formula; symmetry; case; functional; remark; result
FeIr5; #65; -; TPSS; -; "D(E) averaged from about 0.4 eV below to about 0.4 eV above EF 1.047 states/eV per atom; largest local spin magnetic moment μ_spin 2.632 μB"
ZrRhAl5; P4/mmm; -; HISS; -; D(E) averaged from about 0.2 eV below to about 0.2 eV above EF 0.235 states/eV per atom
Zr2PS2; #12; -; r²SCAN+D3(BJ); -; D(E) averaged from about 0.4 eV below to about 0.4 eV above EF 0.324 states/eV per atom
MgNbOsGa; #216; -; DFT-r2SCAN; -; formation enthalpy -0.29 eV/atom
Tl3TeBr; #12; -1.5% biaxial strain in the (100) plane; SevenNet-l3i5 (machine-learned potential); -; softest optical mode frequency at q = 0 (negative if unstable) 16.26 1/cm
Ti6In2O; #225; -; PET-OMAD-S (machine-learned potential); -; mean atomic volume 15.6 Å3/atom
Sc2TiCu3; #65; on the lattice of Sc2TiPd3; HSE03; -; magnetization M 0.33 Bohr magnetons per atom
CdZn2SeTe2; P2; -; Stillinger-Weber (force field); doubtful: it relaxed to a cell whose proportions differ from the given one's by over 8%; mean atomic volume 26.5 Å3/atom
MgCd3SSe3; #160; +2% biaxial strain in the (0001) plane, other dimensions held; PET-OMat-S (machine-learned potential); -; "total energy per atom referenced to zero strain 7.313 meV/atom; mean in-plane stress σ∥ (positive = tensile) 1.986 GPa"
La2PAs; R-3m; -; DFT-r2SCAN; -; mean atomic volume 28.8 Å3/atom
MgB2C2; #58; -; DFT-r2SCAN; -; mean atomic volume 9.2 Å3/atom
CsRbCa2As2; #99; on the lattice of CsRbCa2P2; TASK; -; computed minimum direct band gap 3.160 eV